Computed values

With DFT (r2SCAN), we obtain for HfS2 (space group R-3m) a highest hole effective mass in any crystal direction of 4.84 m₀, a DOS effective mass md* for holes of 1.83 m₀, an energy separation to the next band at the valence band maximum of 0.00 eV and a minimum VB1–VB2 splitting over states near the VBM of 0.00 eV.
Calculations on MgS (space group P6_3/mmc, no. 194) with r2SCAN+rVV10 yield a highest hole effective mass in any crystal direction of 0.99 m₀, an energy separation to the next band at the valence band maximum of 0.93 eV, a smallest vertical gap to the next band up among states near the conduction band edge of 0.00 eV and a minimum VB1–VB2 splitting over states near the VBM of 0.81 eV.
Calculations on LuGaSiO5 (space group Pbam, no. 55) with DFT (r2SCAN) yield a highest hole effective mass in any crystal direction of 4.40 m₀, an energy separation to the next band at the valence band maximum of 0.15 eV, a smallest vertical gap to the next band up among states near the conduction band edge of 0.64 eV, a minimum VB1–VB2 splitting over states near the VBM of 0.00 eV, an absolute CBM offset between spin channels of 0.00 eV and an abs(Ev↑ − Ev↓) of 0.00 eV.
With DFT (r2SCAN), we obtain for Li2PbO3 (space group C2/c, no. 15) a highest hole effective mass in any crystal direction of 3.44 m₀, an energy separation to the next band at the valence band maximum of 0.16 eV, a smallest vertical gap to the next band up among states near the conduction band edge of 3.59 eV, a minimum VB1–VB2 splitting over states near the VBM of 0.02 eV, an absolute CBM offset between spin channels of 0.00 eV and an abs(Ev↑ − Ev↓) of 0.00 eV.
Calculations on Ba2MgTeO6 (space group Fm-3m, no. 225) with DFT (r2SCAN) yield a highest hole effective mass in any crystal direction of 2.12 m₀, an energy separation to the next band at the valence band maximum of 0.00 eV, a smallest vertical gap to the next band up among states near the conduction band edge of 2.77 eV and a minimum VB1–VB2 splitting over states near the VBM of 0.00 eV.
With r2SCAN+rVV10, we obtain for SbSeBr (space group P3m1) a highest hole effective mass in any crystal direction of 1.00 m₀, an energy separation to the next band at the valence band maximum of 1.68 eV, a smallest vertical gap to the next band up among states near the conduction band edge of 0.95 eV, a minimum VB1–VB2 splitting over states near the VBM of 1.53 eV and an electron effective mass averaged in the layer plane of 0.29 m₀.
Calculations on KH2SI (space group Pmma, no. 51) with r2SCAN+rVV10 yield a highest hole effective mass in any crystal direction of 11.99 m₀, an energy separation to the next band at the valence band maximum of 0.00 eV, a smallest vertical gap to the next band up among states near the conduction band edge of 0.79 eV, a minimum VB1–VB2 splitting over states near the VBM of 0.00 eV and a hole effective mass averaged in the layer plane of 3.14 m₀.
With DFT (r2SCAN), we obtain for Na2Sn2O3 (space group I2_13, no. 199) a highest hole effective mass in any crystal direction of 0.11 m₀, an energy separation to the next band at the valence band maximum of 3.00 eV, a smallest vertical gap to the next band up among states near the conduction band edge of 0.10 eV, a minimum VB1–VB2 splitting over states near the VBM of 3.00 eV and an average effective mass of the heavier carrier of 0.46 m₀.
With r2SCAN+rVV10, we obtain for RuBi4I2 (space group I4/m) (remark: or more) a highest hole effective mass in any crystal direction of 50 m₀.
Calculations on TlAlSe2 (space group I4/mcm, no. 140) with r2SCAN+rVV10 yield a highest hole effective mass in any crystal direction of 3.762 m₀, an energy separation to the next band at the valence band maximum of 0.68 eV, an average effective mass of the heavier carrier of 0.57 m₀ and a contrast in directionality between electrons and holes of 22.2.
With DFT (r2SCAN), we obtain for calcite-type GaBO3 (space group R-3c) a highest hole effective mass in any crystal direction of 3.39 m₀, an energy separation to the next band at the valence band maximum of 0.00 eV, a minimum direct CB1–CB2 splitting near the CBM of 2.19 eV and a minimum VB1–VB2 splitting over states near the VBM of 0.00 eV.
Calculations on CaSnS2 (space group I4_1/amd, no. 141) with DFT (r2SCAN) yield a highest hole effective mass in any crystal direction of 2.86 m₀, an energy separation to the next band at the valence band maximum of 0.29 eV, a smallest vertical gap to the next band up among states near the conduction band edge of 0.00 eV, a minimum VB1–VB2 splitting over states near the VBM of 0.00 eV and a r2SCAN mean effective mass m* of the heavier carrier type of 0.24 m₀.
Calculations on AgAuBr2 (space group C2/m, no. 12) with DFT (r2SCAN) yield a highest hole effective mass in any crystal direction of 1.22 m₀, an energy separation to the next band at the valence band maximum of 0.72 eV, a smallest vertical gap to the next band up among states near the conduction band edge of 1.48 eV, a minimum VB1–VB2 splitting over states near the VBM of 0.65 eV and a mean intralayer effective mass of holes with the r²SCAN functional of 0.58 m₀.
With r2SCAN+rVV10, we obtain for Rb2LiInI6 (space group Fm-3m, no. 225) a highest hole effective mass in any crystal direction of 1.12 m₀, an energy separation to the next band at the valence band maximum of 0.00 eV, a smallest vertical gap to the next band up among states near the conduction band edge of 3.29 eV, a minimum VB1–VB2 splitting over states near the VBM of 0.00 eV, an absolute CBM offset between spin channels of 0.00 eV and an abs(Ev↑ − Ev↓) of 0.00 eV.
Calculations on InS (space group C2/m, no. 12) with r2SCAN+rVV10 yield a highest hole effective mass in any crystal direction of 0.91 m₀, a DOS effective mass md* for holes of 0.70 m₀, an energy separation to the next band at the valence band maximum of 1.40 eV and a minimum VB1–VB2 splitting over states near the VBM of 1.11 eV.
With r2SCAN+rVV10, we obtain for Si3As2PCl3 (space group P31m) a highest hole effective mass in any crystal direction of 5.64 m₀, an energy separation to the next band at the valence band maximum of 0.00 eV, a smallest vertical gap to the next band up among states near the conduction band edge of 0.33 eV, a minimum VB1–VB2 splitting over states near the VBM of 0.00 eV and a limited density-of-states mass mde for electrons of 1.79 m₀.
With DFT (r2SCAN), we obtain for Rb2P3 (space group Fmmm) a highest hole effective mass in any crystal direction of 1.70 m₀, an energy separation to the next band at the valence band maximum of 0.87 eV and an n-type Fermi surface complexity factor Nv*K* of 1.3.
With DFT (r2SCAN), we obtain for Sr3PbO4 (space group Fmm2, no. 42) a highest hole effective mass in any crystal direction of 2.207 m₀ and an energy separation to the next band at the valence band maximum of 1.97 eV.
With r2SCAN+rVV10, we obtain for Na2SrSbH (space group P4_2/mmc, no. 131) a highest hole effective mass in any crystal direction of 0.47 m₀, an energy separation to the next band at the valence band maximum of 0.65 eV, a smallest vertical gap to the next band up among states near the conduction band edge of 0.73 eV, a minimum VB1–VB2 splitting over states near the VBM of 0.31 eV, an absolute CBM offset between spin channels of 0.00 eV and an abs(Ev↑ − Ev↓) of 0.00 eV.
Calculations on PbIBr (space group Pnma, no. 62) with r2SCAN+rVV10 yield a highest hole effective mass in any crystal direction of 2.03 m₀, an energy separation to the next band at the valence band maximum of 0.00 eV, a smallest vertical gap to the next band up among states near the conduction band edge of 0.00 eV, a minimum VB1–VB2 splitting over states near the VBM of 0.00 eV, an average effective mass of the heavier carrier of 1.57 m₀ and an electron–hole mass asymmetry (larger mean mass divided by smaller) of 2.31.
Calculations on (H3O)Ge2HBr2 (space group R3m) with r2SCAN+rVV10 (remark: or more) yield a highest hole effective mass in any crystal direction of 50 m₀.
With a calculation of effective masses (r2SCAN on HSE06's structure, without spin-orbit coupling), we obtain for Ac2ZnO4 (space group I4/mmm) (remark: or more) a highest hole effective mass in any crystal direction of 50 m₀.
With r2SCAN+rVV10, we obtain for 2H-PbI2 a highest hole effective mass in any crystal direction of 1.21 m₀, an energy separation to the next band at the valence band maximum of 0.80 eV, a smallest vertical gap to the next band up among states near the conduction band edge of 0.80 eV, a minimum VB1–VB2 splitting over states near the VBM of 0.68 eV and an electron effective mass averaged in the layer plane of 0.27 m₀.
Calculations on Cs2Au2P2S6 (space group C2/m, no. 12) with r2SCAN+rVV10 yield a highest hole effective mass in any crystal direction of 6.67 m₀, an energy separation to the next band at the valence band maximum of 0.37 eV, a smallest vertical gap to the next band up among states near the conduction band edge of 0.60 eV, a minimum VB1–VB2 splitting over states near the VBM of 0.16 eV and an average effective mass of the heavier carrier of 1.62 m₀.